NaLa2TlTe4 (space group P2/m), point defect V_Tl^0, 32-atom supercell, referenced to the pure elements by r²SCAN+SOC (remark: doubtful: it includes the strain energy of another functional's geometry) -> formation enthalpy 1.4 eV
TiPdPb (space group F-43m), neutral Pb-on-Pd antisite, 24-atom cell, from the pure elements by LAK (remark: doubtful: it includes the strain energy of another functional's geometry) -> formation enthalpy 5.1 eV
MgTiZn6 (space group P4/mmm), point defect Zn_Mg^0, 32-atom supercell, referenced to the pure elements by DFT-PBEsol -> formation enthalpy 0.3 eV
CsRbHgTe (space group F-43m), neutral Rb vacancy, 32-atom cell, from the pure elements by r²SCAN+D4 (remark: doubtful: it includes the strain energy of another functional's geometry) -> formation enthalpy 2.6 eV